Simulation summary

PdAg<sub>4</sub>Zn<sub>5</sub> [P4/mmm], (101) surface plane, slab thickness = 12.1 Å; DFT-LDA; density of states within about 0.2 eV of the Fermi energy 0.295 states/eV per atom
La<sub>2</sub>Cu<sub>2</sub>Ga [P4/mbm], (101) surface plane, slab thickness = 3.5 Å; HSE06 hybrid DFT; density of states within about 0.2 eV of the Fermi energy 0.533 states/eV per atom
Sc<sub>4</sub>AuSe<sub>3</sub> [P2/c], (010) surface plane, slab thickness = 7.7 Å; HISS; density of states within about 0.2 eV of the Fermi energy 0.650 states/eV per atom
Nb<sub>6</sub>VPt [I4/mmm], (100) surface plane, slab thickness = 9.1 Å; DFT (PBEsol); density of states within about 0.2 eV of the Fermi energy 1.036 states/eV per atom
HfNi<sub>2</sub>B<sub>2</sub> [I4/mmm]; vdW-DF3-opt1; density of states within about 0.2 eV of the Fermi energy 0.539 states/eV per atom
RuPt4Pd [P4/mmm], (110) surface, 5.8 Å film; optB88-vdW; density of states within about 0.2 eV of the Fermi energy 1.443 states/eV per atom
Au<sub>6</sub>AgIn<sub>2</sub>, thin film exposing the (100) face, thickness ≈ 9 Å, Cu substituted for the outermost In; r2SCAN meta-GGA; density of states within about 0.2 eV of the Fermi energy 0.286 states/eV per atom
Pt<sub>7</sub>Cu<sub>4</sub> [P-1], (010) surface plane, slab thickness = 4.6 Å; HSE06 hybrid DFT; density of states within about 0.2 eV of the Fermi energy 0.654 states/eV per atom
TaCu5, (101) film, about 10 Å thick ({301} on the underlying tetragonal axes); r2SCAN meta-GGA; density of states within about 0.2 eV of the Fermi energy 0.432 states/eV per atom
Sc<sub>5</sub>ZrIn<sub>4</sub> [P4/mmm], (110) surface plane, slab thickness = 9.3 Å; HSE06 hybrid DFT; density of states within about 0.2 eV of the Fermi energy 0.521 states/eV per atom
LaYBC<sub>2</sub> [I4mm]; DFT-LDA; density of states within about 0.2 eV of the Fermi energy 0.310 states/eV per atom
SrIrNiZn [R3m], (11-20) surface plane, slab thickness = 6.3 Å; r2SCAN meta-GGA; density of states within about 0.2 eV of the Fermi energy 0.821 states/eV per atom
Cu<sub>4</sub>ZnAl [C2/m], (010) surface plane, slab thickness = 5.2 Å; r2SCAN+D3(BJ); density of states within about 0.2 eV of the Fermi energy 0.291 states/eV per atom
PdAuIn2 [P4/mmm], (110) surface, 9.4 Å film; r2SCAN meta-GGA; density of states within about 0.2 eV of the Fermi energy 0.369 states/eV per atom
CaZnGe [P-6m2], (11-20) surface plane, slab thickness = 4.2 Å; DFT (PBEsol); density of states within about 0.2 eV of the Fermi energy 0.381 states/eV per atom
ScZr5N6 [C2/m], (010) surface, 14.5 Å film; HSE06 hybrid DFT (remark: doubtful); density of states within about 0.2 eV of the Fermi energy 0.275 states/eV per atom